subsurface S interstitial at the Sc-terminated ScSi(010) surface, c < a < b, 1.7 S nm⁻², lowest-energy position down to 2.15 Å below the surface by rev-vdW-DF2 (remark: this method missed its lab check on pure metals; run without spin, though it may be magnetic; metastable, as a structure with a displaced host atom lies over 1 eV lower) -> E$_{abs}$(S) relative to gas-phase H$_2$S minus H$_2$ (negative = energetically favorable) 1.49 eV, energy relative to the adsorbed state S* 3.76 eV
subsurface F_i beneath Co/Si-terminated CoSi(100), 1.3 F atoms/nm², lowest-energy site within 2.15 Å below the surface by BEEF-vdW on rescaled rev-vdW-DF2 geometries (remark: the same calculation in rev-vdW-DF2 missed its lab check on pure metals; the clean slab may be magnetic) -> absorption energy E$_{abs}$ of F referenced to HF(g) − 1/2 H$_2$(g) (negative when exothermic) 4.09 eV
F in a subsurface interstitial site below the Si-terminated (021) surface of C49-TiSi$_2$, axes a < c < b, 1.2 F atoms/nm², most stable site 2.37 to 4.73 Å deep by r2SCAN+rVV10 on rescaled rev-vdW-DF2 geometries (remark: the same calculation in rev-vdW-DF2 missed its lab check on pure metals; the real surface would probably be partly covered by its own adatoms; metastable, as a structure with a displaced host atom lies lower) -> absorption energy E$_{abs}$ of F referenced to HF(g) − 1/2 H$_2$(g) (negative when exothermic) 2.74 eV, energy relative to the adsorbed state F* 4.14 eV
subsurface interstitial B under the Al-terminated NiAl(100) surface, 1.5 B atoms/nm², most stable site 2.15 to 4.3 Å deep by rev-vdW-DF2 (remark: this method missed its lab check on pure metals; the clean slab may be magnetic; run without spin, though it may be magnetic) -> B absorption energy E$_{abs}$ referenced to gas-phase BH$_3$ − 3/2 H$_2$ (negative values are exothermic) 1.34 eV